First-principles data

At the transition-state theory on ωB97M-V//r²SCAN+rVV10 level, tricarbonyl(trimethylenemethane)ruthenium adsorbed on a full inhibitor layer of butyltrihydroxysilane (bound by Si(nBu)(OH)3 → SiC4H11O3* + H*; 2.8 per nm²) on methylated amorphous SiO2 (a model of SiOCH), with 2.8 Si-CH3 and 1.4 OH per nm² (1.45 nm² cell, gas at 10 Pa) (remark: not checked against measurements; one patch of a glass that a learned potential made; the slab may have a lower form; with estimated vibrations) shows a log₁₀ of the equilibrium fractional surface coverage of the undissociated molecule at 250 °C, reactions excluded of -8.0.